Simulation summary

C₁₃H₁₅Cl₄N₃O₂Sn in P1̄
functional: r2SCAN+rVV10
electrons per atom (filled shells, N 2p): 3.3
band centre from the valence band top (filled shells, N 2p): -5.66 eV
electrons per atom (filled shells, H 1s): 0.7
band centre from the valence band top (filled shells, H 1s): -5.90 eV
electrons per atom (filled shells, Sn 5s): 1.0
band centre from the valence band top (filled shells, Sn 5s): -8.70 eV